DFT results

## Pd2PtAl (P4/mmm)
SG4 results
Debye characteristic temperature from elastic data: 321.8 K

## orthorhombic TaZr2TiN4 (tantalum zirconium titanium nitride) (Pmm2, #25)
PBEsol results
Debye characteristic temperature from elastic data: 652.4 K

## tetragonal NiAuIn4 intermetallic (P4/mmm, #123)
PBEsol results
Debye characteristic temperature from elastic data: 223.0 K

## tetragonal ZrPdIn2 intermetallic (P4/mmm, #123)
PBEsol results
Debye characteristic temperature from elastic data: 281.5 K

## tetragonal AgCu2Al intermetallic (P4/mmm, #123)
PBEsol results
Debye characteristic temperature from elastic data: 318.2 K

## monoclinic lanthanum zirconate (La2Zr2O7) (C2/m, #12)
r²SCAN results
Debye characteristic temperature from elastic data: 283.7 K

## trigonal SrMgO2 (strontium magnesium oxide) (P3121, #152)
vdW-DF3-opt1 results
Debye characteristic temperature from elastic data: 425.2 K

## orthorhombic ordered Ba0.5Ca0.5Ag2Si2 (Cmmm, #65)
PBEsol results
Debye characteristic temperature from elastic data: 328.3 K